Simulation summary

When HfNi4P4TiZr (Pm) is calculated with DFT (PBEsol), the average volume per atom is 14 Å3/atom.

We ran PET-OMAD-S (machine-learned potential) on N3Nb2 (Pnma) and found that its average volume per atom is 10 Å3/atom.

When double perovskite Ba2INaO6 is calculated with DFT (PBEsol), the average volume per atom is 14 Å3/atom.

We ran DFT (r2SCAN) on Mg3Os6TaTi2 (Cmmm) and found that its average volume per atom is 15 Å3/atom.